Computed values

At the r2SCAN+rVV10 level, AsF₆HI₃OP [Pnma] shows a modulus of rigidity of 7 GPa and an E of 17 GPa. According to r2SCAN+rVV10, CdHg₂STe₂ [Cmc2₁] has a modulus of rigidity of 14 GPa and an E of 37 GPa.